compound & case & method & remark & result \\
\hline
t-ZrO$_2$ (space group P42/nmc) with 12.5% Ta on the cation sublattice and 3.12% compensating cation vacancies per cation site & zero pressure, one Zr$_{27}$Ta$_4$O$_{64}$ SQS & LDA & not checked against measurements & smallest of the three pseudocubic lattice parameters 5.022 Å; median of the three pseudocubic lattice parameters 5.035 Å; maximum pseudocubic lattice parameter 5.117 Å \\
aqueous [WO2(C2H3O2)(OH)2(H2O)]⁻ & distorted octahedral, singlet, ligand bound by 1 carboxyl O; ligand, in any protonation state: acetate & ωB97M-V/SMD//B3LYP-D4 with no outer waters & - & highest occupied MO energy -10.377 eV; LUMO eigenvalue (state may have diffuse character) 0.893 eV; solvation free energy (continuum model) -287.7 kJ mol⁻¹; dipole moment about the center of mass 7.62 D \\
reaction Ta(N(CH3)2)(NH2)* → Ta(N(CH3)2)(NH)* + H* on N-terminated ε-TaN(10-11) & - & rev-vdW-DF2 & this method puts whole depositions too far uphill & ΔE$_r$ (each adsorbed species calculated separately) -0.97 eV \\
the reaction CHCHCHCHCH* + O* → CHCHCHCHC* + OH* on Co(0001) & - & rev-vdW-DF2 & not checked against measurements & ΔE$_r$ (each adsorbed species calculated separately) 0.13 eV \\